At the HSE06 level, a (010)-oriented surface of Ta3Mo (space group Immm) (9.2 Å film) (remark: doubtful: it includes the strain energy of another functional's geometry) shows a specific surface energy of 2.79 J/m².